We ran r²SCAN+rVV10 on a (0001) slab of Sn4Te5 (tin telluride) [P-3m1] (outermost layer Te, subsurface Sn) and found that its surface energy is 0.2 J/m2.
We ran r²SCAN+rVV10 with HSE06 band edges on a hydrogen interstitial in ordered In0.75Al0.25Sb [I-42m] (in the growth that favours it most) and found that its formation energy with Fermi level in mid gap is 1.83 eV.
We ran r2SCAN on the (110) ordered CuAlSe0.5S1.5 surface [C2] (outermost layer Cu, subsurface S and Cu, from the bulk band edges) and found that its electron affinity is 3.3 eV.
When the (100) surface of Ga(SO4)F [P-1] (ending in half a plane of O over S, half a plane of O and O) is calculated with r2SCAN, the surface energy is 0.5 J/m2.